Within r2SCAN, Pb4Si4Ge5C3 (Imm2) is found to have a mean bond length at the C site for 4-fold coordination of 2.127 angstrom.